Computed values

* gaseous Se2, name: diselenium: binary-encounter-Bethe (BEB) theory on Hartree-Fock orbitals with an ωB97M-V threshold (remark: not checked against measurements) electron-impact total ionization cross section (TICS) at 70 eV 8.45 Å², electron-impact total ionization cross section (TICS) at 100 eV 7.70 Å², electron-impact total ionization cross section (TICS) at 200 eV 5.58 Å², electron-impact total ionization cross section (TICS) at 500 eV 3.05 Å², electron-impact total ionization cross section (TICS) at 1000 eV 1.79 Å²
* V_O–N complex near the a-Al<sub>2</sub>O<sub>3</sub>/a-In<sub>3</sub>GaZn<sub>2</sub>O<sub>8</sub> interface, 0.6 Å from interface 2 on the amorphous In<sub>3</sub>GaZn<sub>2</sub>O<sub>8</sub> side: TASK (remark: one site in one model; the glass itself may hold the carrier; includes a wider rearrangement of the stack; the same calculation in HSE06 missed its lab check) thermodynamic transition level ε(+3/+1) relative to the valence band maximum of amorphous In<sub>3</sub>GaZn<sub>2</sub>O<sub>8</sub> 0.69 eV, thermodynamic transition level ε(+3/0) relative to the valence band maximum of amorphous In<sub>3</sub>GaZn<sub>2</sub>O<sub>8</sub> 0.62 eV
* COH* → CO* + H* on Co/Si-terminated CoSi<sub>2</sub>(110): RPBE//rev-vdW-DF2 forward activation barrier from the adsorbed reactant 0.74 eV
* isolated neutral H–Sb atom pair, lowest electronic state found, head-on collision, vs. center-of-mass energy: scalar-relativistic r²SCAN (remark: not checked against measurements) closest-approach distance at 1 eV 1.222 angstrom, closest-approach distance at 3 eV 1.144 angstrom, closest-approach distance at 10 eV 0.984 angstrom, closest-approach distance at 30 eV 0.777 angstrom, closest-approach distance at 100 eV 0.534 angstrom, closest-approach distance at 300 eV 0.3573 angstrom
* amorphous In-Ga-Zn oxide (In:Ga:Zn = 4:2:3), O atom (neighbours Zn at 1.93 Å (which has 4 O), Zn at 1.99 Å (4 O), Zn at 2.00 Å (4 O), In at 2.14 Å (5 O); 2.71 Å from the defect) at interstitial H (charge -1; as H on metal; nearest metals Zn at 1.8 Å, In at 1.9 Å, Zn at 3.0 Å, Zn at 3.1 Å and In at 3.2 Å): r²SCAN (remark: not checked against measurements; a learned potential made the glass; usually not the lowest form at this charge; without the cell's charged background, about 0.2 eV higher per unit of positive charge; with the core hole its sign may differ) initial-state O 1s core-level binding energy shift relative to the O average in the defect-free film 0.09 eV, ΔE<sub>B</sub>(O 1s, initial state) with respect to the same site in the defect-free cell -0.43 eV
* interstitial O<sub>2</sub> in low-density a-InGaZnO<sub>4</sub> (5.53 g/cm³), void-adjacent site where it sits as triplet O<sub>2</sub> in charge state 0, neither O bonded to a metal: HSE06 (remark: a learned potential made the glass; not checked against measurements, and a related check on crystals missed; one site in one model; includes a lasting rearrangement of the glass) effective two-electron correlation energy (U_eff) 0.06 eV
* a-InGaZnO (In:Ga:Zn = 1:1:2), Zn atom (bonded to 5 O at 1.93 to 2.15 Å), sample 6, generated by quenching, no defect introduced: r²SCAN with semicore states (remark: such values missed their lab check; a learned potential made the glass) nuclear quadrupole coupling constant C_Q of ⁶⁷Zn -10.6 MHz
* Br-substituted hydroxylated β-Ga<sub>2</sub>O<sub>3</sub>(010) (11.6 OH/nm² replaced, out of 5.8 terminal and 5.8 bridging OH/nm²), surface unit cell of 1.37 nm²: r²SCAN+rVV10 (remark: a rebuilt layer, which a real surface needn't reach) valence-band maximum (VBM) of the upper half-slab on the absolute vacuum scale -7.65 eV, E<sub>CBM</sub> − E<sub>vac</sub> for the slab's top half -4.99 eV
* a-InGaZnO (In:Ga:Zn = 10:1:1), In atom (bonded to 6 O; 3.54 Å from the defect) at an O vacancy holding one H (charge -1; as H on metal; the missing O was bonded to 4 In; nearest metals In at 2.2 Å, In at 2.2 Å, In at 2.2 Å, In at 2.3 Å and In at 3.6 Å): r²SCAN (remark: such values missed their lab check, which had only other elements; a learned potential made the glass; it may ionize in a larger cell; metals trap two of the electrons, and in HSE06 such forms are almost never as stable as charge +1) QCC C_Q for In-115 -226 MHz, EFG asymmetry parameter η 0.45
* SnO2 (P42/mnm) with H on 1.56% of the O sites (8.6×10²⁰ cm⁻³), periodic array of neutral dopants, at the undoped r2SCAN lattice, no spin-orbit coupling: HSE06 on r²SCAN geometries (remark: this method missed its lab check) Burstein–Moss shift of the undoped host at the same electron concentration in the rigid-band approximation 1.295 eV, optical effective mass of the undoped host in the rigid-band approximation at the same electron concentration 0.361 m_0, unscreened plasma frequency ħω_p (rigid-band model of the undoped host, same electron density) 1.81 eV
* In at the Σ17 (410)[001] symmetric tilt grain boundary in fcc Cu, one solute atom per 0.79 nm²: r²SCAN (remark: not checked against measurements) ΔE<sub>seg</sub>,FS from substitutional bulk Cu, solute in as-cleaved position, negative if bound -1.23 eV
* the reaction NO* → N* + O* on Mo/Si-terminated tetragonal MoSi2(110): optB88-vdW//rev-vdW-DF2 (remark: the same calculation in rev-vdW-DF2 missed its lab check) forward activation barrier from the adsorbed reactant 0.00 eV
* hexagonal K<sub>2</sub>Cs (P6<sub>3</sub>/mmc), r²SCAN geometry: r²SCAN + Boltzmann transport with a constant mean free path (remark: not checked against measurements) orbital contribution to the transverse MR ratio (3-axis avg., B·λ = 100 T·nm) 6.1 %, orbital contribution to the transverse MR ratio (3-axis avg., B·λ = 1000 T·nm) 110 %, longitudinal orbital MR (three-axis average, field × mean free path = 100 T nm) 3.0 %, longitudinal orbital MR (three-axis average, field × mean free path = 1000 T nm) 38 %
* SiOCH model surface of methylated a-SiO<sub>2</sub> (2.8 Si-CH<sub>3</sub>/nm², 1.4 OH/nm²), butylamine adsorbed, 1.45 nm² surface unit cell, gas-phase pressure of 10 Pa: transition-state theory on optB88-vdW//r²SCAN+rVV10 (remark: not checked against measurements; one patch of a glass that a learned potential made; the slab may have a lower form) common logarithm of the fraction of sites occupied by the intact molecule at equilibrium at 250 °C, disregarding reactions -2.5
* a-InGaZnO (In:Ga:Zn = 1:4:1), O atom (bonded to 1 In and 2 Ga; 3.22 Å from the defect) at interstitial H (charge +1; as a hydroxyl; nearest metals Ga at 2.4 Å, Ga at 2.5 Å, Ga at 2.6 Å, Ga at 2.6 Å and In at 2.7 Å): r²SCAN (remark: such values missed their lab check; a learned potential made the glass) ¹⁷O C_Q 5.37 MHz, EFG asymmetry parameter η 0.57
* low-k organosilicate glass (SiCOH) with a 1:3 CH3:Si ratio (Si<sub>30</sub>C<sub>10</sub>O<sub>55</sub>H<sub>30</sub> supercell), reaction Si-O + H2O → Si-OH + H-O of one molecule with one Si-O bond, site-averaged over 3 representative bonds: rev-vdW-DF2 on r²SCAN+rVV10 geometries (remark: the same calculation in r2SCAN+rVV10 missed its lab check on reaction energies; the glass is a bond-switching model) energy of reaction from the separated gas molecule and glass, negative when energetically favored 0.34 eV
* CH<sub>3</sub>O on EtCp-precovered Ru(0001) (1.9 EtCp/nm²), 1.59 nm² surface supercell: optB88-vdW//rev-vdW-DF2 (remark: the same calculation in rev-vdW-DF2 missed its lab check on clean surfaces) formation energy (gas-phase references: CH<sub>4</sub>, H<sub>2</sub>O, H<sub>2</sub>) 0.41 eV
* gaseous NiH(EtCp): r²SCAN-D4//ωB97X-D3(BJ) (remark: the singlet is spin-contaminated, so the true gap may be twice this) singlet energy relative to the triplet 26.2 kJ mol⁻¹
* the gas-phase dissociative ionization e⁻ + Sc(MeCp) → Sc⁺ + MeCp + 2 e⁻: B2GP-PLYP-D3(BJ)//ωB97X-D3(BJ) (remark: not checked against measurements) thermochemical threshold at 0 K 9.90 eV
* gas-phase dissociative electron attachment e⁻ + In(iPr)3 → In(iPr)2⁻ + iPr: ωB97M-V//ωB97X-D3(BJ) (remark: not checked against measurements) thermochemical threshold at 0 K 0.86 eV
* surface reaction ZnI(ads) + H(ads) → Zn(ads) + HI(ads) on Mo(110): optB88-vdW//rev-vdW-DF2 (remark: this method puts whole depositions too far uphill; a bond is so stretched that an adsorbate may be little more than its pieces) reaction energy E<sub>rxn</sub>, non-interacting separate adsorbates 2.18 eV
* gas-phase reaction ZrBr4 → ZrBr3 + Br: a collision-limit estimate on CCSD(T)//PBE0-D3(BJ) (remark: not checked against measurements) upper-bound log10 k(p→∞) at 200 °C, with k in s⁻¹ -27.3, upper-bound log10 k(p→∞) at 300 °C, with k in s⁻¹ -19.5, upper-bound log10 k(p→∞) at 400 °C, with k in s⁻¹ -14.0
* methyl-terminated OSG (SiCOH) with Me/Si ≈ 0.67 (Si<sub>27</sub>C<sub>18</sub>O<sub>45</sub>H<sub>54</sub> cell), reaction Si-CH3 + H2 → Si-H + CH4 of one molecule with one Si-CH3 bond, for one 1.84 Å Si–C bond selected for low transition-state energy, attacked Si coordinated by 3 O and 1 C, leaving C by 3 H and 1 Si, at 110°, 111° and 112° to the breaking bond: PBE0-D3(BJ) on r²SCAN+rVV10 geometries (remark: the glass is a bond-switching model) theoretical E<sub>LUMO</sub> − E<sub>HOMO</sub> at Γ for the starting cell without the molecule 7.88 eV, theoretical Γ-point band gap of the supercell in the pre-reaction complex 7.92 eV, theoretical zone-center band gap of the transition-state supercell 6.32 eV, theoretical E<sub>g</sub>(Γ) of the product cell 7.92 eV
* isolated neutral Pd–Sb atom pair, collision treated classically, repulsive wall only, lowest state found, as a function of relative translational energy: scalar-relativistic CCSD(T) (remark: not checked against measurements) momentum transfer cross-section σ<sub>mt</sub> at a collision energy of 100 eV 5.33 Å², momentum transfer cross-section σ<sub>mt</sub> at a collision energy of 300 eV 3.51 Å²